DFT results

tetragonal YC2 [I4/mmm], (100) surface, 7.2 Å film / DFT (r2SCAN) / vacuum work function: 3.1 eV
AlZnMn2(110) slab [P4/mmm], 3.8 Å film / revPBE / vacuum work function: 4.0 eV
scandium monosulphide, (001) thin film, about 8 Å thick, with In for the outermost Sc / DFT-PBE / vacuum work function: 4.5 eV
Pt3Ti, (111) thin film, about 9 Å thick / DFT-PBEsol / vacuum work function: 5.4 eV
VGaGe2(11-20) slab [P3m1], 4.1 Å film / DFT-PBE / vacuum work function: 4.2 eV
ordered NiGe0.5Si0.5(010) slab [Pmn2_1], 15.7 Å film / DFT-PBEsol / vacuum work function: 4.7 eV
WGe [P213], (001) surface, 5.0 Å film / DFT-PBE / vacuum work function: 4.5 eV
Al4AgCo(11-20) slab [R-3m], 4.1 Å film / AM05 / vacuum work function: 3.8 eV
NiPtGeSi(100) slab [Pmn2_1], 5.2 Å film / RPBE / vacuum work function: 4.2 eV
ZrHf2C3(10-10) slab [P-3m1], 11.3 Å film / WC / vacuum work function: 3.5 eV
zirconium(I) bromide [R-3m], 2D form, 2 layers / rev-vdW-DF2 (remark: doubtful) / vacuum work function: 3.7 eV
dibismuth tritelluride, P substituting for Te (6-fold site) in a sheet, 1 in 21 / WC / vacuum work function: 5.4 eV
FeNiB [Ima2], (010) surface, 5.0 Å film / DFT (LDA) / vacuum work function: 3.9 eV
Ta2BP, (11-20) thin film, about 8 Å thick (on the ordered crystal's own axes), with C for the outermost B / WC / vacuum work function: 4.3 eV
FeMnV2(110) slab [P4/mmm], 6.0 Å film / DFT (LDA) (remark: doubtful) / vacuum work function: 4.7 eV
zirconium(III) nitride(10-10) slab [P6_3/mmc], 5.5 Å film / revPBE / vacuum work function: 3.2 eV; vs experiment: ZrN (Fm-3m): work function 3.9 eV
Y2C2IBr, Cl substituting for Br in a sheet, 1 in 4 / vdW-DF2 (remark: doubtful) / vacuum work function: 4.7 eV
molybdenum monoarsenide(110) slab [I4_1md], 4.7 Å film / DFT-PBEsol / vacuum work function: 4.8 eV
Si3Ge2C3(110) slab [Fmm2], 11.9 Å film / DFT-PBEsol / vacuum work function: 4.8 eV
bcc indium metal(110) slab, 13.5 Å film / PBE+D3 / vacuum work function: 3.8 eV; vs experiment: In (phase not stated): work function 4.12 eV (polycrystal or average over low-index faces)
face-centered cubic metallic lithium(110) slab, 10.7 Å film / DFT (LDA) / vacuum work function: 3.1 eV; vs experiment: Li (bcc, Im-3m): work function 2.9 eV (polycrystal, field emission)
rock-salt indium mononitride(110) slab [Fm-3m], 11.5 Å film / DFT-PBEsol / vacuum work function: 4.5 eV
Fe, (001) film, about 7 Å thick, with Co for the outermost Fe / DFT-PBE / vacuum work function: 4.0 eV
alpha-hafnium metal(11-20) slab, 6.4 Å film / optB88-vdW / vacuum work function: 2.8 eV; vs experiment: Hf (P63/mmc): work function 3.9 eV (commercially pure, 0.2-3% Zr)
Co2RhRu(110) slab [P4/mmm], 7.4 Å film / DFT-PBE / vacuum work function: 4.8 eV
Zr5CN4(100) slab [C2/m], 4.7 Å film / DFT-PBEsol / vacuum work function: 3.9 eV
titanium monosilicide(010) slab [Cmmm], 8.2 Å film / DFT-PBEsol / vacuum work function: 3.7 eV
CoCuAl [F-43m], (110) surface, 9.7 Å film / optB86b-vdW / vacuum work function: 4.7 eV
InNi2La2(100) slab [P4/mbm], 7.5 Å film / DFT (r2SCAN) / vacuum work function: 2.6 eV
SnZnCa2(010) slab [Amm2], 8.7 Å film / DFT-PBE / vacuum work function: 3.1 eV
Sn8AuPd(010) slab [C222], 5.9 Å film / DFT-PBE / vacuum work function: 4.1 eV
NbTiZrN3(010) slab [Imm2], 6.6 Å film / DFT-PBE / vacuum work function: 2.7 eV